DFT results

| Compound | Symmetry | System | Method | Result |
|---|---|---|---|---|
| Gd2O3 | No. 164 | constrained to the La2O3 lattice | DFT (PBE) | mean nearest-neighbor separation 2.439 angstrom; average distance from the Gd site to its 7 nearest neighbors 2.539 angstrom |
| ZrTe2 | - | sheet, -0.5% uniaxial strain along a shortest lattice vector | DFT (PBE) | mean nearest-neighbor separation 2.909 angstrom; thickness d from the bottommost to the topmost atom 3.616 angstrom; min. Te–1NN distance 2.909 angstrom; maximum first-shell Te–neighbour separation r_max 2.912 angstrom; transverse in-plane strain ε_trans 0.072 % |